Sn at the Σ3 (112)[1-10] symmetric tilt grain boundary in fcc Rh, substituting on the most compressed Rh site, one solute atom per 0.71 nm² by r²SCAN (remark: this method missed its lab check) → solute segregation energy, referenced to a substitutional site in bulk Rh (negative values favour segregation) 0.15 eV
interfacial Mg in the Rh(111)/Al2O3(0001) coincidence interface (alpha polymorph of Al2O3, Al-terminated), substituting on the most open Rh site, one solute atom per 0.75 nm², matched at 3:1 surface cells, rotated by 30°, Al2O3 strained by -2.2% and -2.2% by r²SCAN (remark: not checked against measurements; an idealized interface, with no sites tried inside the Al2O3; the cell's two interfaces act on each other across the thin layer; a lower structure may exist; a lower, rearranged form isn't counted; the host has moments that may be an artifact) → solute segregation energy, referenced to a substitutional site in bulk Rh (negative values favour segregation) -0.31 eV
Si at the coherent Rh(111)/Ru(0001) interface, one solute atom per 0.75 nm², matched at 1:1 surface cells, rotated by 0°, Ru strained by -0.6% and -0.6% by PBEsol (remark: not checked against measurements; an idealized interface, with no sites tried inside the Ru) → E_seg,min (from a bulk Rh substitutional site, negative if bound) 0.03 eV
P segregant at the N-terminated Rh(111)/WC-type TaN(0001) coincidence interface, substituting on the most open Rh site, one solute atom per 1.00 nm², matched at 16:13 surface cells, rotated by 13.9°, TaN strained by 1.5% and 1.5% by r²SCAN (remark: not checked against measurements; an idealized interface, with no sites tried inside the TaN) → solute segregation energy, referenced to a substitutional site in bulk Rh (negative values favour segregation) -0.20 eV
zinc at the coincidence-lattice interface of rhodium (111) with the (0001) face of β-phase Si3N4, substituting on the most open Rh site, one solute atom per 1.56 nm², matched at 25:3 surface cells, rotated by 30°, Si3N4 strained by 2% and 2% by r²SCAN (remark: not checked against measurements; an idealized interface, with no sites tried inside the Si3N4) → solute segregation energy, referenced to a substitutional site in bulk Rh (negative values favour segregation) -0.54 eV
silicon at the coincidence interface joining Rh(111) to a graphene bilayer, substituting on the most open Rh site, one solute atom per 0.81 nm², matched at 13:16 surface cells, rotated by 13.9°, graphene strained by -1.6% and -1.6% by r²SCAN+rVV10 (remark: not checked against measurements; an idealized interface, with no sites tried inside the graphene) → solute segregation energy, referenced to a substitutional site in bulk Rh (negative values favour segregation) -0.54 eV
Ni at the coincidence interface of Rh(111) with Ti-terminated TiN(111), one solute atom per 1.00 nm², matched at 16:13 surface cells, rotated by 13.9°, TiN strained by -0.4% and -0.4% by RPBE (remark: not checked against measurements; an idealized interface, with no sites tried inside the TiN) → E_seg,min (from a bulk Rh substitutional site, negative if bound) -0.13 eV
F at the coincidence interface of Rh(111) with bcc Ta(110), one solute atom per 0.75 nm², matched at 6:5 surface cells, rotated by 19.5°, Ta strained by -0.4% and -2.4% by RPBE (remark: not checked against measurements; an idealized interface, with no sites tried inside the Ta) → E_seg,min (from a bulk Rh substitutional site, negative if bound) -2.13 eV
W at the coincidence interface of Rh(111) with O-terminated α-quartz SiO2(0001), one solute atom per 0.81 nm², matched at 13:4 surface cells, rotated by 13.9°, SiO2 strained by -1.5% and -1.5% by RPBE (remark: not checked against measurements; an idealized interface, with no sites tried inside the SiO2) → E_seg,min (from a bulk Rh substitutional site, negative if bound) -1.04 eV